compound, space group, theory, formation energy [eV per atom]
KPuO2(CO3), P63/mmc, r2SCAN+U, -2.49
TiRh2, Pnma, DFT-r2SCAN, -0.79
Sc2Ti4Cu3N3, C2/c, DFT-r2SCAN, -1.09
Zr2PtP, P21/m, DFT-r2SCAN, -1.29
ScIr2B2, I4/mmm, DFT-r2SCAN, -0.77
C14H14BrNO2, Cc, r2SCAN+rVV10, -0.15
CaAg2PdF6, C2/m, DFT-r2SCAN, -2.10
Nb2Mn4Si5, Ibam, DFT-r2SCAN, -0.51